Computed values

At the Stillinger-Weber (force field) level, Zn3SeTe2 in P3m1, #156 shows a bulk modulus of 69 GPa.

According to optB86b-vdW, C40 VSi2 in P6222 (remark: doubtful: it includes the strain energy of another functional's geometry) has an energy relative to the P6422 structure of 0.01 meV/atom.